Task: estimate the SevenNet-l3i5 (machine-learned potential) result for AuZnGe (F-43m, No. 216).
Answer: bulk modulus K 80 GPa